First-principles data

1. coherently strained Al0.25Ga0.75N on GaN(0001), N atom (bonded to 4 Ga at 1.94 to 1.96 Å; 3.2 Å from the defect's centre; 4.2 Å into the GaN from the interface at the Ga face (0001) of GaN) at an N vacancy (charge 0; spin moment 1 μB; 4.2 Å into the GaN from the interface at the Ga face (0001) of GaN) in a stack: HSE06 ΔSCF (remark: atoms' shifts narrowly missed their lab check; one small model of the interface; the alloy is an ordered stand-in; the mean of any spin-split line) core-level N 1s binding-energy shift (relative to the same atom without the defect) -0.14 eV
2. a-In–Ga–Zn–O with cation ratio In:Ga:Zn = 1:1:4, Zn atom (bonded to 4 O; 3.02 Å from the defect) at an O vacancy (charge 0; the missing O was bonded to 4 Zn; nearest metals Zn at 1.6 Å, Zn at 1.9 Å, Zn at 1.9 Å, Zn at 3.0 Å and In at 3.6 Å): LAK on r²SCAN geometries (remark: such values missed their lab check; a learned potential made the glass) quadrupole coupling C_Q of ⁶⁷Zn 30.9 MHz
3. beta-gallium sesquioxide [C2/m], N interstitial defect (N(i)), charge state 0, 1 unpaired electron, isotropic average: r²SCAN + T-matrix and Boltzmann transport (remark: this method missed its lab check; leaves out scattering by the defect's spin or reorientation) threshold defect concentration (lowering the lattice thermal conductivity at 300 K by 10%) 8.4e+19 cm⁻³
4. reaction Rh(C2H4)2(acac)* → Rh(CH3C(O)CHC(CH2)O)(C2H4)2* + H* on Rh(211) precovered with 7.9 NH per nm², 1.78 nm² cell, acac: acetylacetonate: harmonic transition-state theory on r²SCAN+rVV10//rev-vdW-DF2 (remark: the same calculation in rev-vdW-DF2 missed its lab check on clean surfaces' barriers; the slab's lower magnetic state isn't used; may be too fast, as any rise to the separated fragments isn't counted) log10 of the forward rate constant in s⁻¹ (200 °C) -1.4, log10 of the forward rate constant in s⁻¹ (300 °C) 0.9, log10 of the forward rate constant in s⁻¹ (400 °C) 2.6, log10 of the reaction probability per collision from the gas (300 °C, if the layer doesn't block it) -4.1
5. 4H-SiC(000-1):H surface, reaction NH2(g) + H* → NH3(g) (abstraction by a radical) at a surface C atom, A_cell = 0.98 nm²: rev-vdW-DF2//r²SCAN+rVV10 (remark: not checked against measurements) adsorption energy before reaction (negative if bound) -0.19 eV, reaction energy (from the separated reactants to the separated products) -0.50 eV, reaction energy (from the separated reactants to the adsorbed products, before desorption) -0.73 eV, desorption energy of the gaseous product 0.23 eV
6. fluorine-terminated Ge(001)-2×1 surface, reaction H2(g) + F* → H* + HF(g) (exchange with a surface group; the two bonds swap partners) at a surface Ge atom, in-plane supercell area 2.56 nm²: ωB97M-V//r²SCAN+rVV10 (remark: not checked against measurements) adsorption energy before reaction (negative if bound) -0.13 eV, reaction energy (from the separated reactants to the separated products) -0.01 eV, reaction energy (from the separated reactants to the adsorbed products, before desorption) -0.55 eV, desorption energy of the gaseous product 0.54 eV
7. SiHCl2 + HBr abstraction channel of the gas-phase Br + SiH2Cl2 reaction: PBE0-D3(BJ)//ωB97X-D3(BJ) (remark: the same calculation in ωB97M-V missed its lab check on activation energies; the saddle lies below the separated products) activation enthalpy at 298 K (from separated reactants, doublet path) -0.8 kJ/mol
8. polar orthorhombic (Pca21) HfO2 with Si on 6.25% of the cation sites and Sn on 6.25% of the cation sites, stress-free, one quasi-random Hf28Si2Sn2O64 cell, uniform polarization reversal through the tetragonal structure: DFT-LDA (remark: not checked against measurements; the polar phase is strongly distorted; the tetragonal structure is distorted) switching barrier 23.9 meV per formula unit, energy of the reversed state relative to the start, with the dopants left in place 5.8 meV per formula unit, spontaneous polarization (half the charge switched along c) 39.6 μC/cm²